{"formula": "Li2TaNbO6", "sg": "Amm2", "xc": "DFT (r2SCAN)", "lattice parameter a [Å]": 5.646, "b [Å]": 6.562, "lattice parameter c [Å]": 7.541, "calculated density [g/cm3]": 4.562, "mean nearest-neighbour distance [Å]": 1.895, "distance from tantalum to the closest atom in its first coordination shell [Å]": 1.785}